Task: estimate the PBEsol+DMFT result for monoclinic Zr$_{4}$IrPdP$_{2}$ (space group Pm).
Answer: max. long-lived d moment (PM state) 0.013 μ_B, largest instantaneous d-shell magnetic moment 0.837 μ_B and quasiparticle mass renormalisation 1.002

Task: estimate the PBEsol+DMFT result for PtPdNi3 (space group Imm2).
Answer: max. long-lived d moment (PM state) 0.469 μ_B, largest instantaneous d-shell magnetic moment 1.059 μ_B and quasiparticle mass renormalisation 2.156

Q: What does PBEsol+DMFT give for monoclinic Ti$_{4}$Mo$_{3}$ (space group Cm)?
A: The max. long-lived d moment (PM state) is 0.173 μ_B, the largest instantaneous d-shell magnetic moment is 1.757 μ_B and the quasiparticle mass renormalisation is 1.159.

Task: estimate the PBEsol+DMFT result for orthorhombic Sr$_{2}$Ti$_{2}$O$_{5}$ (space group Pmmm).
Answer: max. long-lived d moment (PM state) 0.323 μ_B, largest instantaneous d-shell magnetic moment 1.311 μ_B and quasiparticle mass renormalisation 1.518

Q: What does PBEsol+DMFT give for trigonal Sn$_{3}$Ni$_{2}$ (space group P$\bar{3}$m1)?
A: The max. long-lived d moment (PM state) is 0.044 μ_B, the largest instantaneous d-shell magnetic moment is 0.947 μ_B and the quasiparticle mass renormalisation is 1.175.

Task: estimate the PBEsol+DMFT result for tetragonal SrPdCuAsSb (space group P4/nmm).
Answer: max. long-lived d moment (PM state) 0.019 μ_B, largest instantaneous d-shell magnetic moment 0.666 μ_B and quasiparticle mass renormalisation 1.012

Task: estimate the PBEsol+DMFT result for cubic perovskite SrNbO$_{3}$ (at 5 GPa).
Answer: max. long-lived d moment (PM state) 0.159 μ_B, largest instantaneous d-shell magnetic moment 1.491 μ_B and quasiparticle mass renormalisation 1.200

Task: estimate the PBEsol+DMFT result for monoclinic Ti$_{4}$VSe$_{8}$ (space group C2/m).
Answer: max. long-lived d moment (PM state) 2.284 μ_B and largest instantaneous d-shell magnetic moment 2.639 μ_B

Q: What does PBEsol+DMFT give for tetragonal V$_{2}$GaS$_{4}$ (space group I4$_{1}$/amd) (+1% uniaxial strain along [110])?
A: The max. long-lived d moment (PM state) is 2.359 μ_B and the largest instantaneous d-shell magnetic moment is 2.671 μ_B.

Task: estimate the PBEsol+DMFT result for orthorhombic CrSCl (chromium thiochloride) (space group Pmmn).
Answer: max. long-lived d moment (PM state) 3.119 μ_B and largest instantaneous d-shell magnetic moment 3.317 μ_B

Task: estimate the PBEsol+DMFT result for tetragonal SmMnGe (space group P4/nmm).
Answer: max. long-lived d moment (PM state) 2.482 μ_B and largest instantaneous d-shell magnetic moment 2.970 μ_B

Q: What does PBEsol+DMFT give for tetragonal CaRh$_{2}$Sn$_{7}$ (space group I4/mmm)?
A: The max. long-lived d moment (PM state) is 0.039 μ_B, the largest instantaneous d-shell magnetic moment is 1.122 μ_B and the quasiparticle mass renormalisation is 1.021.

Task: estimate the PBEsol+DMFT result for trigonal TiNbSe$_{2}$Te$_{2}$ (space group P3m1).
Answer: max. long-lived d moment (PM state) 0.210 μ_B, largest instantaneous d-shell magnetic moment 1.755 μ_B and quasiparticle mass renormalisation 1.152

Task: estimate the PBEsol+DMFT result for monoclinic MnFe$_{6}$ (space group C2/m) (remark: not the ground state).
Answer: max. long-lived d moment (PM state) 0.657 μ_B, largest instantaneous d-shell magnetic moment 2.139 μ_B and quasiparticle mass renormalisation 1.874

Task: estimate the PBEsol+DMFT result for tetragonal YRhC (space group P4$_{2}$/mmc) (on the lattice of YCoC).
Answer: max. long-lived d moment (PM state) 0.067 μ_B, largest instantaneous d-shell magnetic moment 1.250 μ_B and quasiparticle mass renormalisation 1.054

Q: What does PBEsol+DMFT give for tetragonal TiFe$_{3}$Al$_{2}$ (space group P4/mmm) (-3.6% biaxial strain in the (001) plane)?
A: The max. long-lived d moment (PM state) is 0.732 μ_B, the largest instantaneous d-shell magnetic moment is 1.766 μ_B and the quasiparticle mass renormalisation is 1.635.

Q: What does PBEsol+DMFT give for tetragonal MnSnNi$_{6}$ (space group P4/mmm)?
A: The max. long-lived d moment (PM state) is 3.478 μ_B and the largest instantaneous d-shell magnetic moment is 3.652 μ_B.

Task: estimate the PBEsol+DMFT result for La2RhPdB2N2 (space group P-4m2).
Answer: max. long-lived d moment (PM state) 0.027 μ_B, largest instantaneous d-shell magnetic moment 1.216 μ_B and quasiparticle mass renormalisation 1.016

Q: What does PBEsol+DMFT give for CrB-type niobium monoboride (space group Cmcm) (-1% uniaxial strain along [100])?
A: The max. long-lived d moment (PM state) is 0.021 μ_B, the largest instantaneous d-shell magnetic moment is 1.682 μ_B and the quasiparticle mass renormalisation is 1.068.

Q: What does PBEsol+DMFT give for trigonal NbVI$_{6}$ (space group P$\bar{3}$1m) (+0.75% uniaxial strain along [11-20])?
A: The max. long-lived d moment (PM state) is 2.852 μ_B and the largest instantaneous d-shell magnetic moment is 3.049 μ_B.

Task: estimate the PBEsol+DMFT result for tetragonal SrCaCo$_{4}$C$_{4}$ (space group I422).
Answer: max. long-lived d moment (PM state) 0.135 μ_B, largest instantaneous d-shell magnetic moment 1.410 μ_B and quasiparticle mass renormalisation 1.214

Q: What does PBEsol+DMFT give for trigonal ScTi$_{2}$N$_{3}$ (space group P$\bar{3}$m1) (on the lattice of ScHf2N3)?
A: The max. long-lived d moment (PM state) is 0.114 μ_B, the largest instantaneous d-shell magnetic moment is 1.410 μ_B and the quasiparticle mass renormalisation is 1.214.

Task: estimate the PBEsol+DMFT result for hexagonal Sc$_{3}$FeGa$_{3}$Ge$_{2}$ (space group P$\bar{6}$2m) (-2% biaxial strain in the (10-10) plane).
Answer: max. long-lived d moment (PM state) 0.341 μ_B, largest instantaneous d-shell magnetic moment 1.742 μ_B and quasiparticle mass renormalisation 1.171

Q: What does PBEsol+DMFT give for hexagonal MnB$_{2}$ (manganese diboride) (space group P6/mmm) (+2.4% uniaxial strain along [0001], other dimensions held)?
A: The max. long-lived d moment (PM state) is 1.655 μ_B and the largest instantaneous d-shell magnetic moment is 2.390 μ_B.